compound	symmetry	functional	SOC-corrected r2SCAN band gap [eV]
monoclinic In₂GeTe₆	C2/c	r2SCAN + spin-orbit coupling	0.91
rhombohedral HfLa₂SrO₆	R3	r2SCAN + spin-orbit coupling	4.71
monoclinic In₂MgTe₂Se₂	C2	r2SCAN + spin-orbit coupling	1.44
orthorhombic BiAg₂Cs₄Sb	Amm2	r2SCAN + spin-orbit coupling	1.24
C16H24N6O8	P-1	r2SCAN + spin-orbit coupling	3.85
triclinic C₈H₁₀Br₂N₆O₂Zn	P1̄	r2SCAN + spin-orbit coupling	3.65
Cs4ZnO3	P21/c	r2SCAN + spin-orbit coupling	2.43
triclinic NbSe₂Br₂	P1̄	r2SCAN + spin-orbit coupling	1.18
CsYGe2Cl8	P-1	r2SCAN + spin-orbit coupling	3.69
cubic GaPtNb	F4̄3m	r2SCAN + spin-orbit coupling	0.59
monoclinic RbSO₂F	P2₁/m	r2SCAN + spin-orbit coupling	4.63
trigonal YPbNaBr₆	P3̄1c	r2SCAN + spin-orbit coupling	2.98
monoclinic PaCa₂Rb₃Se₆	C2/m	r2SCAN + spin-orbit coupling	1.92
monoclinic SnBa₂AsP	P2₁/m	r2SCAN + spin-orbit coupling	0.19
rhombohedral HgBaK₂Cl₆	R3	r2SCAN + spin-orbit coupling	3.48
triclinic SnRb₂Te₂S	P1̄	r2SCAN + spin-orbit coupling	1.82